{"compound": "AgGa6Sn", "space_group": "P4/mmm", "system": "neutral Sn vacancy, 32-atom cell, from the pure elements", "method": "PBEsol", "defect formation energy [eV]": 0.5}
{"compound": "trigonal Na2SrO2", "space_group": "P-3m1, No. 164", "system": "V_Sr^0, 45-atom cell, from the pure elements", "method": "HSE06", "remark": "doubtful: it includes the strain energy of another functional's geometry", "defect formation energy [eV]": 8.6}
{"compound": "rhombohedral CdS", "space_group": "R3m, No. 160", "system": "V_S^0 (site 4 of 4), 32-atom cell, Cd-rich", "method": "r2SCAN", "defect formation energy [eV]": 1.4}
{"compound": "rhombohedral NaLiSn2Br6", "space_group": "R3, No. 146", "system": "V_Br^0 (site 2 of 2), 30-atom cell, from the pure elements", "method": "r2SCAN", "remark": "doubtful: it includes the strain energy of another functional's geometry", "defect formation energy [eV]": 2.9}
{"compound": "cubic ScCoNiGa", "space_group": "F-43m, No. 216", "system": "Sc_Co^0, 32-atom cell, from the pure elements", "method": "HSE06", "remark": "doubtful: it includes the strain energy of another functional's geometry", "defect formation energy [eV]": 1.3}
{"compound": "tetragonal MgZr3", "space_group": "P4/mmm, No. 123", "system": "Mg_Zr^0 (next to 12 Zr), 36-atom cell, Mg-rich", "method": "r2SCAN", "defect formation energy [eV]": 0.4}
{"compound": "monoclinic Ga4Al4As7Sb", "space_group": "Cm, No. 8", "system": "V_Ga^0 (site 2 of 4), 32-atom cell, from the pure elements", "method": "SCAN+rVV10", "remark": "doubtful: it includes the strain energy of another functional's geometry", "defect formation energy [eV]": 2.8}
{"compound": "monoclinic Ga2Al5As7", "space_group": "Cm, No. 8", "system": "As_i^0, 42-atom cell, from the pure elements", "method": "HSE06", "remark": "doubtful: it includes the strain energy of another functional's geometry", "defect formation energy [eV]": 3.7}
{"compound": "tetragonal Sr2PtNi3Ge4", "space_group": "P-4m2, No. 115", "system": "V_Ge^0 (site 2 of 3), 30-atom cell, from the pure elements", "method": "HSE06", "remark": "doubtful: it includes the strain energy of another functional's geometry", "defect formation energy [eV]": 2.0}
{"compound": "rhombohedral Mg2ScTi3S8", "space_group": "R-3m, No. 166", "system": "V_Ti^0, 28-atom cell, from the pure elements", "method": "N12", "remark": "doubtful: it includes the strain energy of another functional's geometry", "defect formation energy [eV]": 3.4}
{"compound": "rhombohedral Ga3Al4P4As3", "space_group": "R3m, No. 160", "system": "V_Ga^0 (site 3 of 3), 42-atom cell, from the pure elements", "method": "r2SCAN", "remark": "doubtful", "defect formation energy [eV]": 4.0}
{"compound": "orthorhombic CdZn3STe3", "space_group": "Pmm2, No. 25", "system": "V_Cd^0, 32-atom cell, from the pure elements", "method": "r2SCAN", "defect formation energy [eV]": 2.5}
{"compound": "monoclinic Ba4PdSeI2", "space_group": "P2/m, No. 10", "system": "Pd_i^0, 32-atom cell, from the pure elements", "method": "r2SCAN+SOC", "remark": "doubtful: it includes the strain energy of another functional's geometry", "defect formation energy [eV]": -0.3}
{"compound": "orthorhombic MgCd2HgSe4", "space_group": "Pmm2, No. 25", "system": "V_Hg^0, 32-atom cell, from the pure elements", "method": "HSE06", "remark": "doubtful: it includes the strain energy of another functional's geometry", "defect formation energy [eV]": 3.7}
{"compound": "triclinic Ge8SSe6Te", "space_group": "P1, No. 1", "system": "Te_i^0, 32-atom cell, from the pure elements", "method": "revTPSS", "remark": "doubtful: it includes the strain energy of another functional's geometry", "defect formation energy [eV]": 2.6}
{"compound": "tetragonal Ir6InAl", "space_group": "P4/mmm, No. 123", "system": "Al_Ir^0 (next to 4 Al and 8 Ir), 32-atom cell, from the pure elements", "method": "vdW-DF3-opt1", "remark": "doubtful: it includes the strain energy of another functional's geometry", "defect formation energy [eV]": -1.3}
{"compound": "Mg2Cd5ZnS8", "space_group": "Cm", "system": "neutral H interstitial, 32-atom cell, from the pure elements", "method": "r2SCAN", "defect formation energy [eV]": 2.4}
{"compound": "tetragonal ZrPdIn5", "space_group": "P4/mmm, No. 123", "system": "Zr_Pd^0, 28-atom cell, from the pure elements", "method": "LDA", "remark": "doubtful: it includes the strain energy of another functional's geometry", "defect formation energy [eV]": 1.2}
{"compound": "YHBrI", "system": "V_Y^0 in a sheet, 36-atom cell, from the pure elements", "method": "r2SCAN+rVV10", "defect formation energy [eV]": 10.0}
{"compound": "trigonal ZrTiNb2N4", "space_group": "P3m1, No. 156", "system": "Ti_Zr^0, 32-atom cell, from the pure elements", "method": "PBEsol", "defect formation energy [eV]": 0.0}
{"compound": "tetragonal VNiGa", "space_group": "I4mm, No. 107", "system": "Ni_V^0, 27-atom cell, from the pure elements", "method": "BEEF-vdW", "remark": "doubtful: it includes the strain energy of another functional's geometry", "defect formation energy [eV]": 0.3}
{"compound": "NaMnBi", "space_group": "P4/nmm", "system": "neutral Mn interstitial, 24-atom cell, from the pure elements", "method": "mBEEF", "remark": "doubtful: it includes the strain energy of another functional's geometry", "defect formation energy [eV]": 2.2}
{"compound": "MgAuCu2", "space_group": "P4/mmm", "system": "neutral Au vacancy, 32-atom cell, from the pure elements", "method": "r2SCAN-L", "remark": "doubtful: it includes the strain energy of another functional's geometry", "defect formation energy [eV]": 1.3}
{"compound": "monoclinic MgCdSSe", "space_group": "Pm, No. 6", "system": "V_Se^0 (next to 3 Cd and 1 Mg), 32-atom cell, from the pure elements", "method": "r2SCAN+rVV10", "remark": "doubtful: it includes the strain energy of another functional's geometry", "defect formation energy [eV]": 3.2}